DFT results

Compound & Case & Functional & Shortest bond from adsorbate C to surface Ru [Å] & Shortest bond from adsorbate O to surface Ru [Å] & C-H bond length within the adsorbate [Å] & C-O bond length within the adsorbate [Å] & O-H bond length within the adsorbate [Å] \\
\hline
CH2OH adsorbed on Ru(10-15) precovered with 1.2 dmbd per nm² & 1.69 nm² cell, dmbd: 2,3-dimethylbutadiene & rev-vdW-DF2 & 2.10 & 2.20 & 1.10 & 1.47 & 0.99 \\